| formula | symmetry | case | method | remark | result |
|---|---|---|---|---|---|
| A-type lanthanum oxide | - | hafnium-on-lanthanum substitution neighboring the oxygen self-interstitial, defect charge +1, at the O position coordinated by 6 lanthanum atoms at 2.73 Å | r²SCAN | - | 2-atom average of the La net atomic charge (Bader) at 3.1 Å from the defect center 2.12 e; atoms-in-molecules (AIM) charge of one oxygen atom 3.1 Å from the defect's center -1.36 e; atoms-in-molecules (AIM) charge of one lanthanum atom 3.4 Å from the defect's center 2.11 e; atoms-in-molecules (AIM) charge of one oxygen atom 3.5 Å from the defect's center -1.36 e; atoms-in-molecules (AIM) charge of one oxygen atom 3.6 Å from the defect's center -1.42 e; atoms-in-molecules (AIM) charge of one lanthanum atom 3.7 Å from the defect's center 2.11 e |
| interstitial H near the interface of Al2O3 on 4H-SiC(0001) | - | 3.8 Å into the amorphous Al2O3 from interface 2, the C face, (000-1), of 4H-SiC against Al2O3, bonded to 2 O at charge +1, bonded to 1 O at charge -1 | HISS | one site in one model; includes a wider rearrangement of the stack; involves a charge that breaks a bond of the interface's own; the H stays a proton, with its electrons on the stack's own atoms; the same calculation in HSE06 missed its lab check | thermodynamic transition level ε(+1/-1) relative to the 4H-SiC valence band maximum 1.31 eV |
| gaseous Si(OH)2(OEt)2 | - | name: diethoxydihydroxysilane | binary-encounter-Bethe (BEB) theory on Hartree-Fock orbitals with an ωB97M-V threshold | this method missed its lab check | maximum total electron-impact ionization cross section 18.8 Å² |
| reaction WH2Cp2* + O* → WH2(Cp)* + cyclo[CH(O)CHCHCHCH]* on W(110) | - | - | harmonic transition-state theory on optB88-vdW//rev-vdW-DF2 | the same calculation in rev-vdW-DF2 missed its lab check on barriers; the saddle is only one stage's, and another may be higher; a lower path, on which other bonds change too, may exist; DFT didn't follow the whole path | log10 of the backward rate constant in site⁻¹ s⁻¹ at 300 °C and unit coverages 3.6 |
| Nb4N3 | I4/mmm, No. 139 | indium interstitial | RPBE on r2SCAN geometries | not checked against measurements | heat of solution of In from bulk indium 7.56 eV |
| gas-phase dissociative ionization e⁻ + SiMe2(NMe2) → SiMe2 + NMe2⁺ (rearranged) + 2 e⁻ | - | - | CCSD(T)//ωB97X-D3(BJ) | not checked against measurements | minimum energy thermochemically required for the reaction at 0 K 8.65 eV |
| O-vacancy defect in an a-In-Sn-O film composition of In:Sn = 9:1 (atomic) | - | - | r²SCAN | a learned potential made the glass; not checked against measurements | standard deviation across sites of the minimum activation energy for a single vacancy jump, in the +2 charge state 0.26 eV |
| one sulfur atom introduced into the amorphous Ti37Al27C36 structure | - | in one cell, at the most stable site, with nearby atoms Al 2.32, Ti 2.34, Ti 2.40, Ti 2.52, Ti 2.59 Å away | r²SCAN | a most stable site has a host atom moved to another place, and a lower one may have been missed; a learned potential made the glass | AIM charge of S -1.55 e; approximate partial molar volume of sulfur (per atom) 16.1 Å^3; maximum atomic displacement in the host (occurring for C) 4.73 angstrom |
| a single Rh adatom at an A step (with a square microfacet) of Au(111) | - | - | r2SCAN+rVV10 | the adatom is metastable, as it's lower once it enters or rearranges the surface | nearest-neighbour distance to Au at the foot of the step 2.63 angstrom; q_Bader at the step foot 0.18 e; absolute Hirshfeld spin moment at the foot of the step 0.98 Bohr magnetons |
| alpha-alumina | - | germanium-on-aluminum substitution neighboring a magnesium-on-aluminum substitution, charge +1, spin 1/2, about C1 symmetry, nucleus: Mg with 6 O at 1.93 to 2.11 Å, part of the defect, 2.01 Å from the atom with the most spin | DD-PBE0 on HSE06 geometries | HSE06, which gave the structure, may spread the hole too far; the isotropic part lacks core polarization | A_iso(²⁵Mg) 1.87 MHz; anisotropic ²⁵Mg hyperfine coupling constant b (A∥ = a + 2b) -0.55 MHz |
| zb-Al0.67Sc0.33N supercell whose cation sublattice is 8.33% silicon and whose anion sublattice is 8.33% carbon | - | 0 GPa, Al28Sc16Si4C4N44 quasirandom supercell, single configuration | LDA | not checked against measurements | a-axis lattice constant 4.494 angstrom |
| O2_ad → 2 O_ad on Rh(211) with a preadsorbed Cl layer of 5.6 atoms nm⁻² | - | surface cell area 1.07 nm² | rev-vdW-DF2 | this method missed its lab check on clean surfaces' barriers; an adsorbed state may be short-lived; the saddle is mainly another motion than the bond's breaking | reaction barrier measured from the adsorbed reactant 0.12 eV |
| clean (100) facet of TiC | - | ordered monolayer of the phosphonic acid C8H19O3P (R-PO(OH)2 → RPO3H* + ½ H2, R = octyl), 3.06 molecules/nm², 2 per cell | rev-vdW-DF2 | not checked against measurements | grafting energy per molecule from the vapour onto the ungrafted surface (favourable when negative) -2.23 eV; areal reaction energy ΔE/A (uncoated surface and gas as reference, ΔE < 0 favorable) -6.8 eV/nm²; substrate work function before coating 4.69 eV |
| polar Pca2₁ HfO2 with anion-site N at 3.12% and charge-compensating O vacancies at 1.56% of the O sites | - | (001) film under -2% biaxial epitaxial strain, Hf32O61N2 cell | r2SCAN+rVV10 | - | CN_eff(Hf) 6.7; mean Hf bond length 2.115 angstrom; CN_eff(O) 3.4; mean O bond length 2.113 angstrom; CN_eff(N) 3.9; mean N bond length 2.105 angstrom |
| wurtzite aluminum nitride | - | chlorine-on-nitrogen substitution, M_tot = 1 μ_B at q = +1, M_tot = 0 μ_B at q = 0, metastable state at q = 0 | HSE06 | such energies were too low in their lab check | Franck-Condon photoionization energy for electron release from charge 0 1.58 eV; vertical PL energy, valence band hole captured by the defect at q = 0 4.02 eV |
| Al–P bond cleavage in Al(OH)2(H2O)-PH2 (a cluster model of AlP) by HF in aqueous solution | - | 3 extra explicit H2O, [etchant] = 1 M, incoming ligand coordinates to the metal first | ωB97M-V/SMD//B3LYP-D4 | this method missed its lab check; the change with temperature is unreliable; the metal has fewer neighbors than in many solids, so may react far more easily than its film; the metal may hold too few waters; ωB97M-V's barriers on metals are below measured ones | activation free energy at 80 °C (largest rise from the reactants or any earlier minimum) 46.9 kJ/mol; log10(k_Eyring/s⁻¹) per bond at 80 °C with 1 mol/L etchant 5.9 |